Simulation summary

[rev-vdW-DF2] In2BP3 [I-4m2, No. 119] (remark: doubtful: the gap is so narrow that the bands may be inverted): m_e* = 0.26 mₑ
[WC] ordered Sc0.5In0.5N [Pmmn, No. 59]: m_e* = 0.82 mₑ
[WC] HfTi2C3 [P3m1, No. 156]: m_e* = 0.52 mₑ
[r2SCAN meta-GGA] RbAgS [P-6m2, No. 187]: m_e* = 0.13 mₑ
[r2SCAN+rVV10] Bi2Cl2I3Br [P1]: m_e* = 0.63 mₑ
[optB88-vdW] LaSbS2F2 [Pmn21, No. 31]: m_e* = 0.56 mₑ
[r2SCAN-L] CsKRb2Te2 [P-3m1]: m_e* = 0.27 mₑ
[GGA-PBEsol] Ba2MgS3 [Immm, No. 71]: m_e* = 0.43 mₑ